Q: What does DFT (r2SCAN) give for a Si dangling bond (backed by three O) near the interface of SiO2 on Si(001) under 1.5% biaxial tension (3.6 Å into the amorphous SiO2 from interface 2) (remark: one site in one model; shallow levels aren't counted)?
A: The stable defect charge state q from VBM to CBM of Si is 0.00 e.